Calculated properties

- RuO4 in C2/c, #15, at 6 GPa: DFT (LDA) atomic volume 11.3 Å³ per atom